LDA on rescaled PBEsol geometries predicts that the (153) surface of CoSi2 (fluorite structure, unreconstructed, terrace ending in a whole Si-Co-Si layer, vicinal to (111), second lowest-energy edge termination in PBEsol at midway chemical potentials, whose least coordinated atom is Si with 5 neighbours, stoichiometric) (remark: not checked against measurements) has a specific surface energy of 2.38 J/m2.
LDA on r2SCAN+rVV10 geometries gives an m-Hf0.5Zr0.5O2 (-111) slab in vacuum (P21/c, 5 cation layers) (Hf/Zr/Hf/Zr plane sequence, 1 O replaced per side per 44 Å² cell, with 2 F for every O removed) (remark: not checked against measurements) a specific surface energy (mean of both faces, relative to the crystal and free HF and H2O at 0 K) of 0.42 J/m2, an E_rel w.r.t. bulk monoclinic P21/c, HF(g) and H2O(g) at 0 K of 114.8 meV per cation, a reaction energy relative to the bare film per O replaced by 2 F, consuming HF and releasing H2O (negative if favorable) of -2.534 eV and a vacuum-level difference ΔE_vac between the two sides (absolute value) of 0.08 eV.
r2SCAN+rVV10//rev-vdW-DF2 predicts that the (210) surface plane of TiSi (titanium monosilicide) (Pnma) (outer planes as cut: Si2/Ti2/Ti2/Si2 at depths of 0.0/0.1/0.6/0.8 Å, axes: 6.5 × 3.6 × 5.0 Å) (remark: not checked against measurements) has a specific surface energy of 1.83 J/m2.
optB88-vdW//rev-vdW-DF2 predicts that the (10-11) surface plane of NbSi2 (niobium disilicide) (P6422) (outer planes as cut: Si/Si/Si/NbSi at depths of 0.0/0.1/0.7/1.2 Å) (remark: not checked against measurements) has a specific surface energy (at mid-range chemical potentials) of 2.01 J/m2.
PBEsol predicts that the (3 -1 1) surface plane of Cu (copper) (Fm-3m) (vicinal to (100), no surface reconstruction) (remark: not checked against measurements) has a specific surface energy of 1.90 J/m2.
one-shot HSE06 on r2SCAN+rVV10 orbitals and geometries predicts that a free-standing rutile (P42/mnm) TiO2(110) slab with 4 cation layers (2×1 supercell, 2 × (NH substituted for O) per 38 Å² cell on each surface) (remark: not checked against measurements) has a specific surface energy (mean of both faces, relative to the crystal and free NH3 and H2O at 0 K) of 1.29 J/m2 and a surface functionalization energy per O replaced by NH (from the bare film, reactant NH3, byproduct H2O, negative if downhill) of 0.991 eV.
one-shot HSE06 on r2SCAN+rVV10 orbitals and geometries gives an m-HfO2 (110) slab in vacuum (P21/c, 8 cation layers) (3 NH3 adsorbed on each surface per 38 Å² cell) (remark: not checked against measurements) a specific surface energy (mean of both faces, relative to the crystal and free NH3 at 0 K) of 0.34 J/m2, a formation energy relative to monoclinic P21/c bulk and gas-phase NH3 at 0 K of 101.7 meV per cation and a reaction energy per NH3 taken up by the bare film (negative if exothermic) of -0.923 eV.
LDA on r2SCAN+rVV10 geometries predicts that an unsupported (100) thin film of β-phase (C2/m) Ga2O3 with a thickness of 6 cation layers (indexed on a 12.2 × 3.0 × 5.8 Å cell, 2×1 cell, with 1 × (3 O replaced by 2 N) on each face per 35 Å² cell) (remark: not checked against measurements) has a specific surface energy (mean of both faces, relative to the crystal and free NH3 and H2O at 0 K) of 2.77 J/m2, an energy relative to the bulk β (C2/m) phase and free NH3 and H2O at 0 K of 508.8 meV per cation, an E_sub per 2 N replacing 3 O (bare film reference, NH3 source, H2O by-product, negative if favorable) of 4.397 eV and a vacuum-level difference ΔE_vac between the two sides (absolute value) of 0.00 eV.
PBEsol in Quantum ESPRESSO on r2SCAN+rVV10 geometries gives a free-standing (110) film of 10 cation layers cut from zinc blende (F-43m) GaN (indexed on a 4.5 × 4.5 × 4.5 Å cell, bare) (remark: not checked against measurements) a specific surface energy (mean of both faces) of 1.94 J/m2.
LDA on r2SCAN+rVV10 geometries gives an m-ZrO2 (110) slab in vacuum (P21/c, 8 cation layers) (in-plane cell optimized, areas taken as A_0 (as cut), no surface passivation) (remark: not checked against measurements) a specific surface energy (mean of both faces) of 1.54 J/m2, a relative energy with the bulk monoclinic (P21/c) phase set to zero of 463.4 meV per cation and a vacuum-level difference ΔE_vac between the two sides (absolute value) of 0.00 eV.
optB88-vdW//rev-vdW-DF2 gives the (311) surface of PtAl2 (Fm-3m) (outer planes as cut: Pt/Al/Al/Pt at depths of 0.0/0.4/1.3/1.8 Å) (remark: not checked against measurements) a specific surface energy (at mid-range chemical potentials) of 1.80 J/m2.
rev-vdW-DF2 gives the (10-10) surface plane of Pd2Si (palladium silicide) (P-62m) (outer planes as cut: Pd/Pd2Si/Pd/Si at depths of 0.0/1.5/3.0/3.4 Å) (remark: not checked against measurements) a specific surface energy (at mid-range chemical potentials) of 1.89 J/m2, a specific surface energy (Si-poor limit) of 1.67 J/m2 and a specific surface energy (Si-rich limit) of 2.11 J/m2.
r2SCAN+rVV10 predicts that a free-standing θ-Al2O3(001) slab (C2/m) with 6 cation layers (clean slab, indexed to a 11.8 × 2.9 × 5.6 Å bulk cell) (remark: not checked against measurements; it may have no barrier to the lower form; only metastable) has a specific surface energy (mean of both faces) of 2.73 J/m2, an energy relative to the bulk α (corundum, R-3c) phase of 561.8 meV per cation, a ΔE above the lowest-energy configuration found for the same film of 6 meV per cation and a vacuum-level difference ΔE_vac between the two sides (absolute value) of 0.00 eV.
HSE06 on r2SCAN+rVV10 geometries gives a free-standing (0001) film of 12 cation layers cut from layered hexagonal (P63/mmc) AlN (clean slab, indexed to a 3.3 × 3.3 × 4.1 Å bulk cell) (remark: not checked against measurements) a specific surface energy (mean of both faces) of 0.88 J/m2, a ΔE vs. bulk WZ (P63mc) of 313.8 meV per cation, an energy of the crystal that it was cut from relative to the bulk wurtzite (P63mc) phase of 227.8 meV per cation and a vacuum-level difference ΔE_vac between the two sides (absolute value) of 0.00 eV.
r2SCAN+rVV10 gives a free-standing (110) film of 12 cation layers cut from cubic (fluorite, Fm-3m) CeO2 (bare) (remark: not checked against measurements) a specific surface energy (mean of both faces) of 1.44 J/m2, an energy relative to the bulk cubic (fluorite, Fm-3m) phase of 311.1 meV per cation and a vacuum-level difference ΔE_vac between the two sides (absolute value) of 0.00 eV.
RPBE//rev-vdW-DF2 gives the (201) surface plane of HfSi (hafnium monosilicide) (Pnma) (outer planes as cut: HfSi/Si/Si/HfSi at depths of 0.0/0.6/0.9/1.6 Å, axes: 6.9 × 3.8 × 5.2 Å) (remark: not checked against measurements) a specific surface energy (at mid-range chemical potentials) of 2.36 J/m2.